DFT results

We ran r²SCAN shifted to the HSE06 gap on calcium bromapatite (Ca5(PO4)3Br) and found that its long-wavelength index of refraction is 1.72, its ε∞ is 2.95, its real part of the complex refractive index at 589 nm is 1.74, its optical birefringence (λ → ∞) is 0.015, its Δn(589 nm) is 0.016 and its constringence is 59. Measurements on Ca5(PO4)3Br (P63/m) find a refractive index of 1.694 (apatite, at 589 nm, along c).

When BaCl2·H2O [Pnma, orthorhombic] is calculated with r²SCAN, the electron effective mass along the b axis is 0.42 mₑ, the electron effective mass along c is 0.48 mₑ and the electron effective mass along a is 0.48 mₑ.

When intermetallic V6NiGa [Pm-3, cubic] is calculated with r²SCAN, the optical dielectric constant (real part, 633 nm) is -12 and the imaginary permittivity ε″ at 633 nm is 32.

When intermetallic Ti2VGa [P42/mmc, tetragonal] is calculated with r²SCAN, the heat of formation is -0.31 eV per atom.

When Ba2Ag2TeSeF2 [P4mm, tetragonal] is calculated with r²SCAN shifted to the HSE06 gap, the no(589 nm) is 2.60 and the refractive index along the c axis at 589 nm is 2.49.

When La2PuN4 (lanthanum plutonium nitride) [Pbam, orthorhombic] is calculated with HSE06, the calculated minimum direct band gap is 1.72 eV.

We ran r²SCAN on intermetallic La2RhAuGa [P21/m, monoclinic] and found that its small-sphere absorption in water over the 400–700 nm range is 17 μm²/μm³ and its small-sphere absorption in water over the 700–1350 nm range is 6.1 μm²/μm³.

When ScMg2ZrAg2Au2 [P-4m2, tetragonal] is calculated with r²SCAN (remark: metallic, and in good metals electrons carry most of the heat), the electronic contribution to the thermal conductivity at 300 K (Wiedemann–Franz law) is 26 W/(m·K), the bulk/shear modulus ratio is 2.99, the P-wave velocity VP is 4.09 km/s, the transverse wave speed cT is 1.97 km/s, the average acoustic velocity is 2.21 km/s, the TD is 248 K and the glass limit of κ_lat is 0.64 W/(m·K).

When Cs2Li2NpTe4 (cesium lithium neptunium telluride) [C2/m, monoclinic] is calculated with r²SCAN+rVV10, the heat of formation is -1.29 eV per atom.

We ran r²SCAN on Ce3GaS6 [Cmc21] and found that its total magnetic moment per atom is 0.30 μB per atom.

We ran r²SCAN on intermetallic Tm3Ir3Ga8 [Immm, orthorhombic] and found that its free-carrier plasma frequency is 2.98 eV, its Fermi-surface rms average of vF is 3.70 ×10⁵ m/s, its resistivity–mean free path product (ρλ) is 22.7 ×10⁻¹⁶ Ω m², its lowest free-carrier plasma energy is 2.24 eV, its plasma frequency along the direction where it is highest is 3.38 eV and its ρλ product along the best axis is 17.6 ×10⁻¹⁶ Ω m².

When intermetallic Zr8Fe2Zn [C2/m, monoclinic] is calculated with r²SCAN, the occupation n_4d per Zr atom is 3.2, the zirconium 4d band centre (filled states only, Fermi level at zero) is -1.61 eV, the occupation n_3d per Fe atom is 6.9, the iron 3d band centre (filled states only, Fermi level at zero) is -1.88 eV, the occupation n_3d per Zn atom is 9.9 and the zinc 3d band centre (filled states only, Fermi level at zero) is -6.93 eV.

When Y3CoO6 (yttrium cobalt oxide) [Cmc21, orthorhombic] is calculated with r²SCAN+U, the stiffness matrix element C11 is 249 GPa, the stiffness matrix element C12 is 74.4 GPa, the stiffness matrix element C13 is 91.0 GPa, the stiffness matrix element C22 is 233 GPa, the stiffness matrix element C23 is 84.7 GPa and the stiffness matrix element C33 is 312 GPa.

When K3La(AsO4)2 [P21] is calculated with r²SCAN, the V/N is 15.9 Å³/atom.

When intermetallic NiPt2Ag [R-3m, rhombohedral] is calculated with r²SCAN, the average Bader volume per Ni atom is 10.4 Å³, the average Bader volume per Pt atom is 16.9 Å³ and the average Bader volume per Ag atom is 14.9 Å³.

When KAtF2 [R-3m, rhombohedral] is calculated with r²SCAN, the V/N is 26.8 Å³/atom.

We ran r²SCAN+rVV10 shifted to the HSE06 gap on C2O2N2Br2 [P212121, orthorhombic] and found that its refractive index na at 589 nm is 1.78, its RI at 589 nm (along b) is 2.08 and its refractive index along the c axis at 589 nm is 1.68.

We ran r²SCAN+U shifted to the HSE06 gap on NbVO4 [I41md] and found that its long-wavelength index of refraction is 2.41, its ε∞ is 5.79, its real part of the complex refractive index at 589 nm is 2.61, its optical birefringence (λ → ∞) is 0.017, its Δn(589 nm) is 0.072 and its photon energy at which the direct absorption coefficient reaches 1 μm⁻¹ is 2.44 eV.

We ran r²SCAN on intermetallic Sc3PdSn3 [C2/m, monoclinic] and found that its Vzz(Pd) is 4.82 ×10²¹ V/m², its Pd-site field-gradient asymmetry parameter is 0.12, its absolute value of eQV_zz/h at the palladium nucleus is 76.9 MHz and its max. NQR freq. (Pd) is 23.0 MHz.

When intermetallic Fe8Ir [I4/mmm, tetragonal] is calculated with r²SCAN, the average Bader volume per Fe atom is 11.5 Å³ and the average Bader volume per Ir atom is 18.0 Å³.

When SrOsO3 (strontium osmium oxide) [C2/m, monoclinic] is calculated with HSE06, the calculated Eg is 2.26 eV.

When Ba2CaPd4Sb3 [P-4m2] is calculated with r²SCAN+rVV10, the lightness (L*) is 68, the CIELAB red-green coordinate a* is 11, the CIELAB b* (+ yellow, − blue) is 4 and the CIE 1976 a,b chroma is 11.

When BaSrIn2Cl6 (barium strontium indium chloride) [R3, rhombohedral] is calculated with r²SCAN+rVV10 shifted to the HSE06 gap, the no(589 nm) is 1.97 and the refractive index along the c axis at 589 nm is 2.01.

When Y2Rh5GeB2 [P4/mbm, tetragonal] is calculated with r²SCAN, the ρ × λ (worst axis) is 94.9 ×10⁻¹⁶ Ω m².